DFT results

With r2SCAN+rVV10, we obtain for tetragonal AsFeGeO in #129 a magnetic moment of 0.00 μ_B/atom.